Calculated properties

| formula | case | theory | remark | result |
|---|---|---|---|---|
| α-cristobalite SiO2(101) surface with 4.9 single silanol groups/nm² | reaction O-W(NtBu)2(NMe2)* + H2O + H2O → O-W(NtBu)2(OH)* + HNMe2 + H2O (co-reactant's ligand exchange; following O-H* + W(NtBu)2(NMe2)2 → O-W(NtBu)2(NMe2)* + HNMe2; the grafted W is bonded to one O of the surface), 1.63 nm² supercell | transition-state theory on rev-vdW-DF2//r2SCAN+rVV10 | r2SCAN+rVV10 missed its lab check on barriers; the products lie above the transition state | log_10 k(100 °C) for barrier crossing by the adsorbed reactant (k in s⁻¹) 6.9; log_10 k(200 °C) for barrier crossing by the adsorbed reactant (k in s⁻¹) 7.4; log_10 k(300 °C) for barrier crossing by the adsorbed reactant (k in s⁻¹) 7.7; log_10 k(400 °C) for barrier crossing by the adsorbed reactant (k in s⁻¹) 7.9 |
| β-Si3N4(0001) with 6.0 NH2 and 6.0 NH per nm² | reaction N-H* + N-AlMe(OiPr)* → (N)2Al(OiPr)* + CH4 (later ligand exchange; following N-H* + AlMe2(OiPr) → N-AlMe(OiPr)* + CH4; the grafted Al is bonded to one N and two NH2 of the surface), 1.50 nm² cell | transition-state theory on HSE06-D3(BJ)//r2SCAN+rVV10 with a ωB97M-V cluster correction | r2SCAN+rVV10 missed its lab check on barriers; a higher saddle may lie on the way; other bonds change too | decimal log of the per-second rate constant for surmounting the reaction barrier at 100 °C -1.6; decimal log of the per-second rate constant for surmounting the reaction barrier at 200 °C 1.6; decimal log of the per-second rate constant for surmounting the reaction barrier at 300 °C 3.6; decimal log of the per-second rate constant for surmounting the reaction barrier at 400 °C 5.1 |